Computed values

HSE06 ΔSCF on r²SCAN+rVV10 geometries run on amorphous SiO2 surface with OH at an areal density of 4.1 nm⁻², C atom (in a molecule with no bond to the surface; bonded to 3 H and Si; one of 3 alike) of intact adsorbed SiMe3(OH), adsorbed at a surface density of 0.69 × 10¹⁴ per cm² (remark: its lab check passed, but had no case like this; one small patch, and a learned potential made the glass; the surface is metastable, as it has a lower form) finished: C 1s binding energy (referenced to the vacuum level of the adsorbate-free surface, calibrated to one measured line) = 289.45 eV
ωB97M-V/SMD//B3LYP-D4 run on hydrolysis of the Al–O bond in the Al2O3 cluster model Al(OH)F(H2O)-OAl(OH)2(H2O) by H2O in aqueous solution, 3 extra explicit H2O, pure water, hydrolysis reaction (remark: this method missed its lab check; includes the metal's uptake of water; the metal may hold too few waters; forms with a further bridge, which can be much lower, were left out) finished: Eel(product complex) − Eel(separated reactants) = -76.3 kJ/mol
RPBE on r²SCAN geometries run on Mo3Si (space group Pm-3n, cubic), interstitial gallium (Ga_i) diffusion (remark: not checked against measurements) finished: migration barrier in all three dimensions = 1.16 eV, transition-state solution energy of Ga, highest saddle, vs. elemental bulk Ga = 7.05 eV
r²SCAN-D4//ωB97X-D3(BJ) run on the gas-phase protolysis SiH2I2 + (CH3)2NNH2 → SiH2INHN(CH3)2 + HI finished: ΔrH(298 K) = 9.5 kJ/mol
HISS run on diamond cubic Si (space group Fd-3m, cubic), substitutional indium atom next to interstitial chromium (In_Si–Cr_i), μ_tot(q = +1) = 4 μB, μ_tot(q = 0) = 5 μB (remark: such values missed their lab check) finished: vertical PL energy, conduction band electron captured by the defect at q = +1 = 0.88 eV, vertical photoionisation energy for electron release from charge state 0 = 1.08 eV, classical (Franck-Condon) emission energy for radiative hole capture at charge 0 = 0.34 eV, vertical photoionization energy for hole emission from charge state +1 = 0.54 eV
r²SCAN+rVV10 run on (10-10) face of beta-Si3N4 carrying 4.5 NH2 sites and 4.5 NH sites per nm², band of the N-H stretch of hydrogen-bonded NH2 bonded to Hf and Si (one mode per cell) at the reacting site after the step N-H* + Hf(NMe2)4 → N-Hf(NMe2)3* + HNMe2, in-plane cell area of 1.3 nm² (remark: such values missed their lab check in r2SCAN+rVV10; the product may have lower forms; rough for a hydrogen-bonded group) finished: anharmonic frequency (Morse estimate) = 2936 1/cm
LC-ωPBE-D3(BJ)/SMD//B3LYP-D4 run on aqueous cleavage of the Ge-Ge bond of GeH3-GeH3 (a cluster model of germanium) by OH⁻ with N(CH3)4⁺, explicit solvation by 3 extra waters, 1 molar etchant in preassociated form, direct channel, not via an adduct (remark: this method missed its lab check; the change with temperature is unreliable; a structure keeps a stray imaginary mode; ωB97M-V's barriers for Ge and SiGe are far above those from measured etch rates) finished: log10(k_Eyring/s⁻¹) per bond at 80 °C with 1 mol/L pre-associated etchant = -4.3
DFT (r2SCAN) run on non-crystalline In-Zn oxide of metal composition In:Zn = 2:1, In atom (bonded to 6 O; 3.00 Å from the defect) at an O vacancy holding two H (charge +2; as one H on metal and a hydroxyl; the missing O was bonded to 4 In; nearest metals In at 1.9 Å, In at 2.0 Å, In at 2.4 Å, In at 2.6 Å and In at 3.3 Å) (remark: such values missed their lab check, which had only other elements; a learned potential made the glass; includes a lasting rearrangement of the glass) finished: ¹¹⁵In NQCC (C_Q) = 213 MHz, quadrupole asymmetry parameter η = 0.18
HSE06 on r²SCAN geometries run on non-crystalline In-Ga oxide of metal composition In:Ga = 1:2, O atom (neighbours Ga at 1.86 Å (which has 4 O), Ga at 1.98 Å (4 O), In at 2.14 Å (6 O); 3.08 Å from the defect) at an O vacancy holding one H (charge 0; as H on metal; the missing O was bonded to 1 In and 2 Ga; nearest metals Ga at 1.7 Å, Ga at 1.9 Å, Ga at 3.0 Å, Ga at 3.2 Å and In at 3.3 Å) (remark: a learned potential made the glass; it may ionize in a larger cell; this form is never the stable one in HSE06) finished: integrated s spin density within the atom's PAW sphere = 0.010 electrons, atomic p spin population (PAW sphere) = 0.071 electrons
r²SCAN on r²SCAN+rVV10 geometries run on hydroxylated β-Ga2O3(010), with 5.8 terminal OH and 5.8 bridging OH per nm², C atom (in C2H5Ga; bonded to 3 H and C) of the adsorbed product of the step O-H* + O-GaEt2* → (O)2GaEt* + C2H6 (earlier: GaEt3 binds at O-H and loses Et as C2H6), coverage 0.73 per nm² (remark: the product may have lower forms) finished: ground-state Bader charge of C = 0.05 e, Bader charge of C with the core hole (hole charge included) = -1.10 e, number of electrons gained by the adsorbate on core-hole formation from Bader analysis, which overestimates the charge transfer = 0.12
r²SCAN+rVV10 run on amorphous phase of InGaZnO4, reaction Zn-O + H2 → Zn-H + H-O of one molecule with one Zn-O bond, at a representative 2.05 Å Zn–O bond, with the attacked Zn coordinated by 5 O, and the leaving O by 2 In and 2 Zn at 94°, 101° and 118° to that bond (remark: barely checked against measurements; a learned potential made the glass; probably about 0.2 eV too low, to judge by coupled cluster on molecules; the search is unsure in glasses with a metal; reducing the cations instead may be far more favourable) finished: transition-state energy relative to the gas-phase molecule and pristine glass = 1.62 eV, transition-state energy above the molecule's lowest state beside the bond = 0.42 eV
PBE0-D3(BJ)//ωB97X-D3(BJ) run on product-side complex on the gas-phase ligand-exchange pathway from In(C2H5)Cl2 + Zn(C2H5)2 to In(C2H5)2Cl + Zn(C2H5)Cl, singlet spin state (remark: not checked against measurements) finished: relative enthalpy ΔH at 298 K (isolated reactants taken as zero) = -145.3 kJ/mol